Experiment gives undoped CdCu2S4Si (orthorhombic, Pmn21) a band gap of 2.45 eV. GGA-PBEsol predicts that a Bi_S center (site 1 of 3) in CdCu₂S₄Si (space group Pmn2₁) (substituted fraction x = 1/16) (remark: doubtful: the moment doesn't fit the electron count, so bands are partly filled on this k-mesh) has a calculated maximum gap around the Fermi energy of 0.288 eV and a calculated gap between the highest occupied and lowest unoccupied levels of 0.000 eV.
PET-OMat-S (machine-learned potential) predicts that Co₃Si₂ (space group P3̄m1) has a V/N of 12 Å3/atom.
GGA-PBEsol predicts that Sc3Ti3FeSb2 (space group P-62m) has a V/N of 19 Å3/atom.
HSE predicts that Ca substituting for Mg (next to 5 Mg, 8 Rh and 1 Sc) in Mg4ScRh5 (space group P4/mmm) (1 in 16) has a ΔE_sub of 0.9 eV.
HSE06+D3(BJ) gives a neutral V_Br center in BrIO₂Y₂ (space group P4mm) (relative to the pure elements, supercell of 48 atoms) (remark: doubtful: it includes the strain energy of another functional's geometry) a formation energy E_f of 4.8 eV.
HSE predicts that the (11-20) surface of Y2SnC (space group P63/mmc) (5.4 Å film) has a calculated band gap of 0.0 eV.
EAM (force field) predicts that an Al₃Cu₃Ni(112̄0) slab (space group R3m) (5.4 Å thick layer) has a surface energy of 1.5 J/m².
r²SCAN predicts that AlGa₂Mg₃ (space group Ibam) has a calculated band gap of 0.0 eV.
GGA-PBEsol predicts that a slab cut parallel to the (100) plane of Au₄InSrZn (around 7 Å in thickness) has an electronic DOS in a window of about ±0.2 eV centered on the Fermi energy of 0.325 states/eV per atom.
GAM predicts that an AgCa₂(101̄0) slab (space group P6̄2m) (7.1 Å thick layer) has an electron work function of 2.7 eV.
r²SCAN gives a ClCs₃F₂(101̄0) slab (space group P3̄m1) (15.2 Å thick layer) a surface energy of 0.3 J/m².
HSE predicts that an Au₄RuSc₅(101) slab (space group P4/mmm) (12.9 Å thick layer) (remark: doubtful: it includes the strain energy of another functional's geometry) has a surface energy of 1.7 J/m².